According to PBEsol ΔSCF on r2SCAN+rVV10 geometries, a C atom (in C4H12NSi; bonded to 2 H, N and C; one of 2 alike) of the adsorbed product of the step O-H* + SiH2(NEt2)2 → O-SiH2(NEt2)* + HNEt2 on α-cristobalite SiO2(101) with 4.9 single silanols per nm² (coverage 0.61 per nm²) (remark: not checked against measurements; the product may have lower forms) has a C 1s CLS relative to the free SiH2(NEt2)2 molecule, C bound to 2 H, N and C of 0.07 eV.